First-principles data

Task: estimate the r2SCAN+rVV10 result for BiIn2SbTe4 (P2/m, #10).
Answer: reflectivity at 450 nm 74 %, reflectivity at 550 nm 63 %, reflectivity at 633 nm 70 % and reflectivity at 650 nm 71 %